Simulation summary

Calculations on SiH3N(CH3)2 + H2O2 → SiH3OOH + HN(CH3)2 (gas-phase protonolysis) with transition-state theory with Eckart tunneling on ωB97M-V//ωB97X-D3(BJ) (remark: this method missed its lab check on rates) yield a log10 of the reaction probability per collision (100 °C, high-pressure limit) of -11.2, a log10 of the reaction probability per collision (200 °C, high-pressure limit) of -10.0, a log10 of the reaction probability per collision (300 °C, high-pressure limit) of -9.1 and a log10 of the reaction probability per collision (400 °C, high-pressure limit) of -8.5. With transition-state theory with Eckart tunneling on ωB97M-V//ωB97X-D3(BJ), we obtain for GeH4 + Si2Cl6 → GeH3SiCl3 + SiHCl3 (silylation, gas phase) (remark: not checked against measurements) a log10 of the reaction probability per collision (100 °C, high-pressure limit) of -42.3, a log10 of the reaction probability per collision (200 °C, high-pressure limit) of -34.2, a log10 of the reaction probability per collision (300 °C, high-pressure limit) of -28.8 and a log10 of the reaction probability per collision (400 °C, high-pressure limit) of -25.1. With transition-state theory with Eckart tunneling on ωB97M-V//ωB97X-D3(BJ), we obtain for the gas-phase protolysis Pt(CH3O)(CH3)(cod) + CH3OH → Pt(CH3O)2(cod) + CH4 (cod: 1,5-cyclooctadiene) (remark: this method missed its lab check on rates) a log10 of the reaction probability per collision (100 °C, high-pressure limit) of -28.1, a log10 of the reaction probability per collision (200 °C, high-pressure limit) of -23.6, a log10 of the reaction probability per collision (300 °C, high-pressure limit) of -20.5 and a log10 of the reaction probability per collision (400 °C, high-pressure limit) of -18.4. Calculations on TaI5 + CH3SH → Ta(CH3S)I4 + HI (gas-phase protonolysis) with transition-state theory with Eckart tunneling on ωB97M-V//ωB97X-D3(BJ) (remark: this method missed its lab check on rates) yield a log10 of the reaction probability per collision (100 °C, high-pressure limit) of -8.6, a log10 of the reaction probability per collision (200 °C, high-pressure limit) of -7.9, a log10 of the reaction probability per collision (300 °C, high-pressure limit) of -7.4 and a log10 of the reaction probability per collision (400 °C, high-pressure limit) of -7.1. With transition-state theory with Eckart tunneling on ωB97M-V//ωB97X-D3(BJ), we obtain for the gas-phase abstraction Ni(EtCp)2 + CH3 → Ni(cyclo[C(CHCH3)CHCHCHCH])(EtCp) + CH4 (remark: not checked against measurements; spin-contaminated; part of the path wasn't followed, so the barrier may be higher) a log10 of the reaction probability per collision (100 °C, high-pressure limit) of -8.1, a log10 of the reaction probability per collision (200 °C, high-pressure limit) of -7.4, a log10 of the reaction probability per collision (300 °C, high-pressure limit) of -6.9 and a log10 of the reaction probability per collision (400 °C, high-pressure limit) of -6.5. With transition-state theory with Eckart tunneling on ωB97M-V//ωB97X-D3(BJ), we obtain for the ScBr2 + CH3Br abstraction channel of the gas-phase ScBr3 + CH3 reaction (remark: not checked against measurements; in ωB97M-V at 300 °C it's limited by the products' separation, so only an upper bound) a log10 of the reaction probability per collision (100 °C, high-pressure limit) of -16.1, a log10 of the reaction probability per collision (200 °C, high-pressure limit) of -12.8, a log10 of the reaction probability per collision (300 °C, high-pressure limit) of -10.8 and a log10 of the reaction probability per collision (400 °C, high-pressure limit) of -9.5. Calculations on the gas-phase reaction NH3 + SiCl(OSiH3)3 → HCl + Si(NH2)(OSiH3)3 (second reactant: a molecular model of a chloride; surface modeled: silica) with transition-state theory with Eckart tunneling on ωB97M-V//ωB97X-D3(BJ) (remark: not checked against measurements) yield a log10 of the reaction probability per collision (100 °C, high-pressure limit) of -10.7, a log10 of the reaction probability per collision (200 °C, high-pressure limit) of -9.6, a log10 of the reaction probability per collision (300 °C, high-pressure limit) of -8.8 and a log10 of the reaction probability per collision (400 °C, high-pressure limit) of -8.2. With transition-state theory with Eckart tunneling on ωB97M-V//ωB97X-D3(BJ), we obtain for the gas-phase protolysis Pt(MeCp)(CH3)(OH)2 + H2O → Pt(MeCp)(OH)3 + CH4 (remark: this method missed its lab check on rates) a log10 of the reaction probability per collision (100 °C, high-pressure limit) of -33.1, a log10 of the reaction probability per collision (200 °C, high-pressure limit) of -27.2, a log10 of the reaction probability per collision (300 °C, high-pressure limit) of -23.3 and a log10 of the reaction probability per collision (400 °C, high-pressure limit) of -20.6. Calculations on the gas-phase ligand exchange Rh(MeCp)(chd) + AlCl3 → Rh(chd)Cl + Al(MeCp)Cl2 (chd: 1,3-cyclohexadiene) with transition-state theory with Eckart tunneling on ωB97M-V//ωB97X-D3(BJ) (remark: not checked against measurements; in ωB97M-V at 300 °C it's limited by the products' separation, so only an upper bound; one step's saddle wasn't found in DFT; overstated, as the saddle lies below the reactants) yield a log10 of the reaction probability per collision (100 °C, high-pressure limit) of -18.2, a log10 of the reaction probability per collision (200 °C, high-pressure limit) of -14.2, a log10 of the reaction probability per collision (300 °C, high-pressure limit) of -11.5 and a log10 of the reaction probability per collision (400 °C, high-pressure limit) of -9.7. With transition-state theory with Eckart tunneling on ωB97M-V//ωB97X-D3(BJ), we obtain for the gas-phase silylation Hf(N(CH3)2)3Cp + SiH4 → Hf(N(CH3)2)2(SiH3)Cp + HN(CH3)2 (remark: not checked against measurements) a log10 of the reaction probability per collision (100 °C, high-pressure limit) of -21.5, a log10 of the reaction probability per collision (200 °C, high-pressure limit) of -18.0, a log10 of the reaction probability per collision (300 °C, high-pressure limit) of -15.6 and a log10 of the reaction probability per collision (400 °C, high-pressure limit) of -13.9. Calculations on the homogeneous gas reaction in which VOCl3 and SiH2I2 swap ligands to yield VOCl2I and SiH2ClI with transition-state theory with Eckart tunneling on ωB97M-V//ωB97X-D3(BJ) (remark: not checked against measurements) yield a log10 of the reaction probability per collision (100 °C, high-pressure limit) of -19.8, a log10 of the reaction probability per collision (200 °C, high-pressure limit) of -16.9, a log10 of the reaction probability per collision (300 °C, high-pressure limit) of -15.0 and a log10 of the reaction probability per collision (400 °C, high-pressure limit) of -13.6. Calculations on the homogeneous gas reaction in which SnH3Cl and SiH4 swap ligands to yield SnH4 and SiH3Cl with transition-state theory with Eckart tunneling on ωB97M-V//ωB97X-D3(BJ) (remark: not checked against measurements) yield a log10 of the reaction probability per collision (100 °C, high-pressure limit) of -25.0, a log10 of the reaction probability per collision (200 °C, high-pressure limit) of -20.4, a log10 of the reaction probability per collision (300 °C, high-pressure limit) of -17.3 and a log10 of the reaction probability per collision (400 °C, high-pressure limit) of -15.1. With transition-state theory with Eckart tunneling on ωB97M-V//ωB97X-D3(BJ), we obtain for VOCl3 + Si2Cl6 → VO(SiCl3)Cl2 + SiCl4 (silylation, gas phase) (remark: not checked against measurements) a log10 of the reaction probability per collision (100 °C, high-pressure limit) of -37.8, a log10 of the reaction probability per collision (200 °C, high-pressure limit) of -31.1, a log10 of the reaction probability per collision (300 °C, high-pressure limit) of -26.7 and a log10 of the reaction probability per collision (400 °C, high-pressure limit) of -23.6. With transition-state theory with Eckart tunneling on ωB97M-V//ωB97X-D3(BJ), we obtain for the gas-phase exchange PtH(CH3)(cod) + AlH3 = PtH2(cod) + AlH2(CH3) (cod: 1,5-cyclooctadiene) (remark: not checked against measurements; in ωB97M-V at 300 °C it's limited by collisions, so only an upper bound; one step's saddle wasn't found in DFT; overstated, as the saddle lies below the reactants) a log10 of the reaction probability per collision (100 °C, high-pressure limit) of 0.0, a log10 of the reaction probability per collision (200 °C, high-pressure limit) of 0.0, a log10 of the reaction probability per collision (300 °C, high-pressure limit) of -0.2 and a log10 of the reaction probability per collision (400 °C, high-pressure limit) of -0.5. With transition-state theory with Eckart tunneling on ωB97M-V//ωB97X-D3(BJ), we obtain for the gas-phase protolysis TiCpCl2F + HF → TiCpClF2 + HCl (remark: this method missed its lab check on rates) a log10 of the reaction probability per collision (100 °C, high-pressure limit) of -8.3, a log10 of the reaction probability per collision (200 °C, high-pressure limit) of -7.5, a log10 of the reaction probability per collision (300 °C, high-pressure limit) of -7.0 and a log10 of the reaction probability per collision (400 °C, high-pressure limit) of -6.6. With transition-state theory with Eckart tunneling on ωB97M-V//ωB97X-D3(BJ), we obtain for the gas-phase protolysis NbCp(CO)4 + HI → NbI(CO)4 + CpH (remark: this method missed its lab check on rates) a log10 of the reaction probability per collision (100 °C, high-pressure limit) of -21.8, a log10 of the reaction probability per collision (200 °C, high-pressure limit) of -18.2, a log10 of the reaction probability per collision (300 °C, high-pressure limit) of -15.8 and a log10 of the reaction probability per collision (400 °C, high-pressure limit) of -14.2. Calculations on the gas-phase abstraction Ti(N(CH3)2)2Cl2 + H → Ti(CH3NCH2)(N(CH3)2)Cl2 + H2 with transition-state theory with Eckart tunneling on ωB97M-V//ωB97X-D3(BJ) (remark: not checked against measurements) yield a log10 of the reaction probability per collision (100 °C, high-pressure limit) of -4.8, a log10 of the reaction probability per collision (200 °C, high-pressure limit) of -4.4, a log10 of the reaction probability per collision (300 °C, high-pressure limit) of -4.0 and a log10 of the reaction probability per collision (400 °C, high-pressure limit) of -3.8. With transition-state theory with Eckart tunneling on ωB97M-V//ωB97X-D3(BJ), we obtain for the homogeneous gas reaction in which Sn(CH3)4 and Si2H6 swap ligands to yield SnH(CH3)3 and CH3SiH2SiH3 (remark: not checked against measurements) a log10 of the reaction probability per collision (100 °C, high-pressure limit) of -39.1, a log10 of the reaction probability per collision (200 °C, high-pressure limit) of -31.8, a log10 of the reaction probability per collision (300 °C, high-pressure limit) of -27.1 and a log10 of the reaction probability per collision (400 °C, high-pressure limit) of -23.8. With transition-state theory with Eckart tunneling on ωB97M-V//ωB97X-D3(BJ), we obtain for the gas-phase ligand exchange Rh(EtCp)(cod) + AlH3 → RhH(cod) + AlH2(EtCp) (cod: 1,5-cyclooctadiene) (remark: not checked against measurements; in ωB97M-V at 300 °C it's limited by the products' separation, so only an upper bound; one step's saddle wasn't found in DFT) a log10 of the reaction probability per collision (100 °C, high-pressure limit) of -14.7, a log10 of the reaction probability per collision (200 °C, high-pressure limit) of -11.0, a log10 of the reaction probability per collision (300 °C, high-pressure limit) of -8.5 and a log10 of the reaction probability per collision (400 °C, high-pressure limit) of -6.9. With transition-state theory with Eckart tunneling on ωB97M-V//ωB97X-D3(BJ), we obtain for the gas-phase protolysis W(CH3O)Br4 + CH3OH → W(CH3O)2Br3 + HBr (remark: this method missed its lab check on rates; overstated, as the saddle lies below the reactants; strong spin-orbit coupling is left out) a log10 of the reaction probability per collision (100 °C, high-pressure limit) of -3.4, a log10 of the reaction probability per collision (200 °C, high-pressure limit) of -4.0, a log10 of the reaction probability per collision (300 °C, high-pressure limit) of -4.3 and a log10 of the reaction probability per collision (400 °C, high-pressure limit) of -4.5. With transition-state theory with Eckart tunneling on ωB97M-V//ωB97X-D3(BJ), we obtain for BCl3 + CH3C(O)OH → BCl2OC(CH3)(O) + HCl (gas-phase protonolysis) (remark: this method missed its lab check on rates; overstated, as the saddle lies below the reactants) a log10 of the reaction probability per collision (100 °C, high-pressure limit) of -3.0, a log10 of the reaction probability per collision (200 °C, high-pressure limit) of -3.5, a log10 of the reaction probability per collision (300 °C, high-pressure limit) of -3.8 and a log10 of the reaction probability per collision (400 °C, high-pressure limit) of -4.0. With transition-state theory with Eckart tunneling on ωB97M-V//ωB97X-D3(BJ), we obtain for the gas-phase protolysis SiH2I2 + H2O2 → SiHI2OOH + H2 (remark: this method missed its lab check on rates) a log10 of the reaction probability per collision (100 °C, high-pressure limit) of -23.4, a log10 of the reaction probability per collision (200 °C, high-pressure limit) of -19.6, a log10 of the reaction probability per collision (300 °C, high-pressure limit) of -17.1 and a log10 of the reaction probability per collision (400 °C, high-pressure limit) of -15.3. With transition-state theory with Eckart tunneling on ωB97M-V//ωB97X-D3(BJ), we obtain for the homogeneous gas reaction in which VCl4 and SiH2Cl2 swap ligands to yield VHCl3 and SiHCl3 (remark: not checked against measurements) a log10 of the reaction probability per collision (100 °C, high-pressure limit) of -19.1, a log10 of the reaction probability per collision (200 °C, high-pressure limit) of -16.2, a log10 of the reaction probability per collision (300 °C, high-pressure limit) of -14.3 and a log10 of the reaction probability per collision (400 °C, high-pressure limit) of -12.9. Calculations on Ga(C2H5)3 + CH3SH → Ga(C2H5)2(CH3S) + C2H6 (gas-phase protonolysis) with transition-state theory with Eckart tunneling on ωB97M-V//ωB97X-D3(BJ) (remark: this method missed its lab check on rates) yield a log10 of the reaction probability per collision (100 °C, high-pressure limit) of -11.1, a log10 of the reaction probability per collision (200 °C, high-pressure limit) of -10.0, a log10 of the reaction probability per collision (300 °C, high-pressure limit) of -9.2 and a log10 of the reaction probability per collision (400 °C, high-pressure limit) of -8.7.